| compound | space group | system | functional | remark | result |
|---|---|---|---|---|---|
| clean Ru(0001) surface | - | surface Ru atom (bonded to 9 Ru, and to F of the adsorbate; level with the adsorbate-free surface's top heavy atom; one of 9 alike) beside reacted ClF3 (split into Cl (on Ru) and 3 × F (on Ru)), adsorbed at an areal density of 0.99/nm² | r2SCAN on r2SCAN+rVV10 geometries | other products may be lower | initial-state Bader charge of Ru (no core hole) 0.17 e; atoms-in-molecules (AIM) charge on Ru with the core vacancy present and its charge counted -0.12 e; range (max − min) of Ru 3d5/2 shifts over like atoms in the initial-state approximation 0.07 eV |
| clean (110) surface of RuAl | - | surface Ru atom (bonded to H, 6 Al and 4 Ru, and to Si of the adsorbate; 0.1 Å above the adsorbate-free surface's top heavy atom; one of 4 alike) beside reacted Si2H6 (split into 2 × SiH (on Ru) and 4 × H (on Ru)), adsorbed at an areal density of 1.00/nm² | r2SCAN on r2SCAN+rVV10 geometries | other products may be lower | initial-state Bader charge of Ru (no core hole) -1.89 e; atoms-in-molecules (AIM) charge on Ru with the core vacancy present and its charge counted -1.74 e |
| N3Nb4 | I4/mmm | migration of the Ru interstitial | DFT (r2SCAN) | - | Bader charge on Ru at the saddle point -0.36 e; magnetic moment of Ru at the transition state 0.0 Bohr magnetons; defect relaxation volume in the saddle-point configuration 27.3 Å³; d_min(Ru-N) at the TS 1.96 angstrom; d_min(Ru-Nb) at the TS 2.16 angstrom |
| single Ru atom on freestanding monolayer 1H-WS2 with a V_W defect | - | at its landing site | r2SCAN+rVV10 | - | QB(Ru) 0.56 e; m_Hirshfeld(Ru) 0.22 Bohr magnetons; net spin moment 2 Bohr magnetons; distance of closest approach between Ru and S atoms 2.16 angstrom |
| IrO2 | P42/mnm | Ru migration by the interstitial mechanism | DFT (r2SCAN) | - | QTAIM charge of Ru in the ground-state configuration 1.34 e; m_Ru, lowest-energy state 0.0 Bohr magnetons; ΔV_rel (ground state) 13.1 Å³; minimum Ru-O distance in the ground state 1.99 angstrom; minimum Ru-Ir distance in the ground state 2.44 angstrom |